α-Sr3P2O8; MACE-MPA-0 (machine-learned potential); E_f: -3.1 eV per atom [measured: formation enthalpy = -980 kcal/mol (298 K)]
ordered Sc0.5In0.25Al0.25N (P2/m, #10); PET-OMAD-S (machine-learned potential); polycrystalline shear modulus in the Voigt-Reuss-Hill approximation: 120.8 GPa; VRH-averaged elastic modulus E: 303.4 GPa; Poisson's ratio (Voigt–Reuss–Hill average): 0.256; longitudinal acoustic velocity (polycrystalline average): 8.171 km/s; transverse sound velocity vt of the polycrystalline aggregate: 4.683 km/s; Debye temperature (elastic): 699.8 K
ordered Mg0.6Zn0.4Se (C2/m, #12); MACE-MPA-0 (machine-learned potential) (remark: without LO-TO splitting); maximum zone-center phonon frequency (no LO-TO splitting): 249 cm⁻¹
ordered GaSe0.75S0.25 (P3m1, #156); PBE+D3(BJ); V/N: 24 Å^3/atom